Calculated properties

AlN (aluminium nitride), (0001) biaxial strain, ε$_{∥}$ = +3%, ε$_{⊥}$ = 0 by r²SCAN -> static k value 8.9; vs observed: unstrained AlN (P63mc): static permittivity 8.9 (at 1 GHz)
Hf2NbTa2C5 (Imm2), +2.25% shear strain between [100] and [001] by r²SCAN -> strain energy 4.877 meV per atom, tangential stress 5.957 GPa
SrRuO$_{3}$ (monostrontium ruthenate) (P4/mbm) by GGA-PBEsol -> total magnetic moment per atom 0.34 Bohr magnetons per atom; vs observed: SrRuO3 (orthorhombic perovskite, Pnma): saturation moment per atom 0.28 μB
Ni2Pt2GeSi3 (Pm), -0.8% uniaxial strain along [010] by r²SCAN (remark: doubtful: the k-mesh, or the interpolation on it, may be too coarse) -> mean density of states in a window of roughly ±0.2 eV centred on E$_{F}$ 0.274 states/eV per atom
ordered CuMnAs$_{0.5}$Sb$_{0.5}$ (P4mm) by GGA-PBE (remark: not the ground state) -> V/N 15.2 A^3/atom
InP (indium monophosphide), -3% (001) biaxial strain by Vashishta (force field) -> strain energy 13.69 meV per atom, ⟨σ$_{∥}$⟩ (tension positive) -2.711 GPa
Ti$_{3}$Co$_{2}$Al$_{2}$ (C2/m) by MACE-MPA-0 (machine-learned potential) -> V/N 14.3 A^3/atom
AlB$_{7}$N$_{8}$ (P-6m2) by r²SCAN+rVV10 -> theoretical band gap 3.00 eV
ordered In$_{0.5}$Ga$_{0.5}$S$_{0.5}$Se$_{0.5}$ (R3m) by r²SCAN+D3(BJ) -> formation enthalpy -0.69 eV/atom
TlTi$_{5}$Se$_{8}$ (C2/m), at a pressure of 2 GPa by r²SCAN -> theoretical band gap 0.00 eV
ZnCd$_{2}$Se$_{2}$Te (P3m1) by GGA-PBE -> calculated density 5.365 g/cm³, average nearest-neighbor distance 2.616 Å, lattice constant a 4.381 Å, unit-cell edge length c 10.72 Å, ⟨d⟩ from the Zn site to its 4 NNs 2.630 Å
NdFe3B4 (Pm) by MACE-MPA-0 (machine-learned potential) -> compression modulus 141 GPa